First-principles data

Al-vacancy defect near the interface between Al2O3 and Al0.25Ga0.75N(0001), Al0.25Ga0.75N (0001) Ga-face against Al2O3, interface 1, 0.8 Å into Al0.25Ga0.75N, site bonded to 3 N + 1 O | hybrid DFT (HSE06) (remark: one site in one model; this method missed its lab check) | isotropic 14N hyperfine splitting constant of the atom bearing the most spin density, in the +2 charge state: 22.8 MHz
solid Cr(py)(CO)3, crystalline molecular solid, P21/c symmetry, primitive-cell Z = 4 | rev-vdW-DF2 | dens.: 1.772 g cm⁻³ | lattice parameter along the unique axis: 7.548 Å | lowest optical phonon frequency at Γ: 40 cm⁻¹
one Si atom on free-standing graphene with a trivacancy, where it lands | r2SCAN+rVV10 (remark: bonds of the sheet break open) | vertical distance from the central plane of the sheet: 0.10 Å | Bader effective charge of Si: 2.46 e | m_Si within the PAW augmentation sphere: 0.00 Bohr magnetons | nearest-neighbor distance from guest Si to sheet C: 1.73 Å | maximum displacement magnitude u_max among sheet atoms: 0.49 Å | net spin magnetisation: 0.00 Bohr magnetons
m-ZrO2, Ca-on-Zr substitution complexed with a N-on-O substitution, charge +2, spin 1/2, on the O site with 3 Zr at a mean 2.09 Å, about C1 symmetry, nucleus: O with 1 N at 1.37 Å and 3 Zr at 2.27 to 2.39 Å, 1.37 Å from the atom with the most spin | hybrid DFT (HSE06) | ¹⁷O Fermi contact term: -13.3 MHz | ¹⁷O anisotropic HFCC A_aniso (A∥ = A_iso + 2A_aniso): -21.2 MHz | eQV_zz/h at the ¹⁷O nucleus: -12.2 MHz | EFG asymmetry (Vxx − Vyy)/Vzz: 0.41 | Voronoi spin population of the atom: 0.109 electrons | PAW-sphere s spin population of the atom: 0.002 electrons
rutile GeO2 (P42/mnm), Pd on Ge's site, charge -1, spin 1/2, about C2h symmetry, nucleus: Ge with 6 O at 1.86 to 1.92 Å, 3.43 Å from the atom with the most spin, mean of 2 alike | PBEsol on HSE06 geometries | nuclear quadrupole coupling constant CQ of ⁷³Ge: 11.1 MHz | Voronoi spin population of the atom: 0.002 electrons
orthorhombic ordered Mg0.5Zn0.5O (Pmc21), Y-on-Mg substitution, ordered alloy, chemical potentials referenced to the elemental phases | rev-vdW-DF2 with HSE06 band edges (remark: not checked against measurements) | ΔHf (EF = E_VBM + Eg/2): -2.14 eV | stable charge state q at midgap EF: 1 e
hydroxylated α-cristobalite SiO2(101) (single silanols, 4.9 OH/nm²), band of the antisymmetric deformation of CH3 bonded to C (2 modes per cell) at the reacting site after the step O-MoCl4* + BEt3 → O-MoEtCl3* + BEt2Cl (earlier: MoCl5 binds at O-H and loses Cl as HCl), 1.6 nm² supercell | rev-vdW-DF2 (remark: not checked against measurements; the product may have lower forms) | per-cell infrared absorption intensity for light polarized normal to the surface: 0.0 km/mol
amorphous indium gallium zinc oxide with an atomic ratio of In:Ga:Zn = 1:3:2, O atom (neighbours Ga at 1.85 Å (which has 4 O), Ga at 1.88 Å (4 O), Zn at 1.96 Å (4 O); 3.54 Å from the defect) at an O vacancy (charge 0; the missing O was bonded to 1 Ga and 3 Zn; nearest metals Zn at 1.2 Å, Ga at 1.4 Å, Zn at 3.0 Å, Zn at 3.2 Å and Ga at 3.2 Å), 1 eV broadening, energies calibrated against the measured ZnO peak | r2SCAN with a full core hole (remark: not checked against measurements; a learned potential made the glass; includes a lasting rearrangement of the glass) | maximum cross-section σ_max of the 1st of 2 O K-edge absorption peaks: 1.31 Mb | absolute height of the 2nd of 2 peaks in the oxygen K-edge absorption spectrum: 0.43 Mb
fully strained Si0.5Ge0.5 on Si(001), Ge atom (bonded to 1 Si at 2.42 Å and 2 Ge at 2.48 to 2.53 Å; 2.0 Å from the defect's centre; 1.8 Å into the Si0.5Ge0.5 from the interface) at a Si vacancy (charge -2; 0.7 Å into the Si0.5Ge0.5 from the interface) in a stack | PBEsol ΔSCF on HSE06 geometries (remark: atoms' shifts narrowly missed their lab check; one small model of the interface) | final-state (screening) contribution to the Ge 2p binding energy shift relative to the same atom in the defect-free structure: -0.10 eV
non-crystalline ZnSnO3, reaction Zn-O + H2 → Zn-H + H-O of one molecule with one Zn-O bond, on average for 3 bonds taken as representative | r2SCAN+rVV10 (remark: this method missed its lab check on reaction energies; a learned potential made the glass; the search is unsure in glasses with a metal; reducing the cations instead may be far more favourable; at some sites the attacked bond doesn't fully break; at some sites the energy may include a settling of the glass) | overall reaction energy from the free gas molecule and guest-free glass to the product (negative if downhill): 1.22 eV
intermediate in the gas-phase ligand-exchange reaction InF3 + SnCl4 → InClF2 + SnCl3F, total spin 0, having both the existing and the new bonds | r2SCAN-D4//ωB97X-D3(BJ) (remark: not checked against measurements) | enthalpy relative to the separated reactants at 298 K: -97.2 kJ mol⁻¹
β-Si3N4, Tc-on-Si substitution, μ_tot(q = -2) = 1 μB, μ_tot(q = -3) = 0 μB, q = -2 in a metastable atomic configuration | hybrid DFT (HSE06) (remark: one charge is never the lowest (negative U)) | mass-weighted atomic displacement between the relaxed -2 and -3 charge states: 1.81 amu^½ Å | maximum atomic displacement between charge states -2 and -3: 0.15 Å
dissociation step *CH3C(CH)NC → *CH3CCH + *CN on the (111) facet of NiSi terminated by both Ni and Si | optB88-vdW//rev-vdW-DF2 (remark: not checked against measurements; the surface itself rearranges) | reaction energy E_rxn, non-interacting separate adsorbates: -0.55 eV
interstitial fluorine near the interface between Si4O5N2 and Si(001), 0.6 Å inside a-Si4O5N2 from interface 2, Si coordination number 1 (q = +1) and 1 (q = -1) | TASK (remark: one site in one model; includes a wider rearrangement of the stack; its rebonding leaves an atom further out short of a bond; the defect moves or rebonds away from this site; the same calculation in HSE06 missed its lab check) | effective correlation energy U_eff at charge state 0: 0.74 eV
theta-Al2O3, N-on-O substitution complexed with a vacancy on the Al sublattice, charge +3, spin 1/2, on the Al site with 4 O at a mean 1.77 Å and the O site with 3 Al at a mean 1.83 Å, about Cs symmetry, nucleus: Al with 6 O at 1.82 to 2.17 Å, 3.08 Å from the atom with the most spin | r2SCAN on HSE06 geometries | ²⁷Al quadrupolar coupling constant: 4.47 MHz | Voronoi spin population of the atom: 0.003 electrons
PtSSe-over-HfS2 heterostructure (Se-Pt-S upward) with a top-layer displacement of 7/12 along the long cell diagonal relative to AbC CbA stacking, sites lettered from the bottom, anions upper-case, strained to a shared lattice, AbC AcB at 1/3 | r2SCAN+rVV10 (remark: not checked against measurements) | stacking energy ΔE_stack relative to the AbC AcB registry: 20.70 meV per unit cell | interlayer distance between facing atomic planes: 3.229 Å | ΔV (top vacuum − bottom vacuum): -787.5 mV
amorphous HfO2 with 6.7 OH per nm², then modified (OH replaced by Br: 0.8 per nm²), recoil ejection of HfBr from the surface, kick along the outward normal to the group HfBr as a whole, which has 6 Hf-O bonds to the surface and whose Hf lies 2.37 Å below the highest atom, 1.19 nm² cell at 0 K, one trajectory after a recoil of 15.79 eV, the departing fragment being the kicked atoms with any ligands that hung on them, less any that have broken away | r2SCAN molecular dynamics (remark: may be off, as the trajectory didn't conserve energy well; a learned potential made the glass) | sphere-projected magnetic moment of the leaving fragment at 150.11 fs: 0.00 Bohr magnetons | sphere-projected magnetic moment of the leaving fragment at 184.43 fs: 0.00 Bohr magnetons | sphere-projected magnetic moment of the leaving fragment at 214.43 fs: 0.00 Bohr magnetons | sphere-projected magnetic moment of the leaving fragment at 243.85 fs: 0.00 Bohr magnetons | sphere-projected magnetic moment of the leaving fragment at 274.93 fs: 0.00 Bohr magnetons
amorphous Al3O3N, reaction Al-N + HCl → Al-Cl + H-N of one molecule with one Al-N bond, at one 1.97 Å bond picked as typical, with the attacked Al bonded to 3 O and 2 N, and the leaving N to 4 Al at angles of 88°, 98° and 124° to the bond, before the molecule comes | r2SCAN+rVV10 (remark: a learned potential made the glass) | atoms-in-molecules (AIM) charge on the Al undergoing attack: 2.47 e | partial charge (Bader) on the leaving N: -2.37 e
CH adsorbed on Si-terminated tetragonal WSi2(112) precovered with 4.8 F per nm², 1.24 nm² cell | RPBE//rev-vdW-DF2 (remark: the same calculation in rev-vdW-DF2 missed its lab check on clean surfaces) | reaction energy of formation from gaseous CH4 and gaseous H2: 1.29 eV
dissociation of adsorbed HCOOH into adsorbed CHOH and O on CO-precovered Ir(211) (9.1 CO per nm²), 1.09 nm² surface supercell | harmonic transition-state theory on optB88-vdW//rev-vdW-DF2 (remark: the same calculation in rev-vdW-DF2 missed its lab check on clean surfaces' barriers; the barrier may be too high, as the path starts above the reactants' lowest state) | lg(k_fwd/s⁻¹) at 200 °C: -3.0 | lg(k_fwd/s⁻¹) at 300 °C: -0.3 | lg(k_fwd/s⁻¹) at 400 °C: 1.6 | log₁₀(k_−1/s⁻¹), reverse step, per site with θ = 1 for each reacting adsorbate, T = 300 °C: 8.6 | log10 of the probability of reaction per impinging gas molecule at 300 °C, provided the layer does not block it: -12.4
anatase TiO2, vacancy on the Ti sublattice, μ_tot(q = -1) = 1 μB, μ_tot(q = -2) = 0 μB, q = -1 in a metastable atomic configuration | HISS (remark: one charge is never the lowest (negative U); the host also self-traps holes; from an extrapolated curve; such barriers missed their lab check, and real ones can be far lower) | classical barrier to hole trapping by the defect in charge state -2, from configuration-coordinate curves: 0.08 eV
monoclinic ZrO2 of space group P21/c doped with Sc at a 3.12% cation-site fraction and H at a 1.56% anion-site fraction, stress-free, Zr31ScO63H SQS supercell, one configuration | DFT-LDA (remark: not checked against measurements) | shortest axis of the pseudocubic unit cell: 5.088 Å | pseudocubic lattice parameter bpc, with apc ≤ bpc ≤ cpc: 5.173 Å | pseudocubic long-axis length: 5.243 Å
WS2, S PKA, 2H polytype, bonded to 3 W, 150-atom supercell at 0 K, r2SCAN+rVV10 lattice, recoil along [-1 0.24 0.76 0.03], 38° off a bond direction, passing 0.9 Å from the S atom 3.0 Å ahead, single trajectory at 20.6 eV recoil | r2SCAN molecular dynamics | number of surviving S vacancies: 1 | number of surviving W vacancies: 0.00 | number of displaced atoms remaining (interstitial, off-site or antisite): 2 | number of same-species replacements: 0.00 | final PKA distance d_final from its starting site: 4.6 Å
monoclinic Ga2O3, Al-on-Ga substitution complexed with a Be-on-Ga substitution, charge 0, at a 6-fold site of Ga and a 4-fold site of Ga, C1 symmetry, atom: the defect's Be, with 4 O as neighbours | HSE06 at r2SCAN's lattice | Einstein wavenumber ν̃_E in the stiffest direction with the remaining atoms held fixed: 757 cm⁻¹